crystal & system & method & remark & removal energy (at the easiest site found, with any ligands taken from the surface) [eV] \\
\hline
Ge(111) covered by 1 ML Cl (one per top Ge atom) & removal of one surface atom as GeCl(g), 1.25 nm² slab cell & r2SCAN+rVV10 & not checked against measurements; an upper bound & 4.72 \\
initially bare Si0.5Ge0.5(100), with buckled dimers (p(2×2)), after adsorbing 9.8 Br per nm² & removal of one surface atom as GeBr4(g), 1.23 nm² cell & rev-vdW-DF2//r2SCAN+rVV10 & not checked against measurements; a rebuilt layer, which a real surface needn't reach; an upper bound; one random arrangement of the alloy & 3.19 \\
initially bare 4H-SiC(11-20), after adsorbing 0.9 S per nm² & removal of one surface atom as SiS(g), 1.07 nm² cell & rev-vdW-DF2//r2SCAN+rVV10 & not checked against measurements; an upper bound & 4.75 \\